First-principles data

* AgZn2InS4 [I-42m], (101) surface: the study of adsorption in HSE06 (starting from r²SCAN's structures) adsorption energy of CO by HSE06 -0.37 eV
* AsSe2 [C2], (001) surface, slab: large: the study of adsorption in HSE06 (starting from r²SCAN+rVV10's structures) adsorption energy of CO by HSE06 0.00 eV
* chalcopyrite LISe [No. 122], (1 1 0) surface plane: the study of adsorption in HSE06 (starting from r²SCAN+rVV10's structures) adsorption energy of CO by HSE06 -0.26 eV
* tetragonal ordered Mg0.5Zn0.5Te [No. 115], (1 1 2) surface plane: the study of adsorption in HSE06 (starting from r²SCAN+rVV10's structures) adsorption energy of CO by HSE06 -0.36 eV
* orthorhombic Ca3GaAs3 [No. 62], (1 0 0) surface plane: the study of adsorption in HSE06 (starting from r²SCAN's structures) adsorption energy of CO by HSE06 -0.31 eV
* monoclinic MgHg2Te3 [No. 9], (0 1 0) surface plane: the study of adsorption in HSE06 (starting from r²SCAN+rVV10's structures) adsorption energy of CO by HSE06 -0.33 eV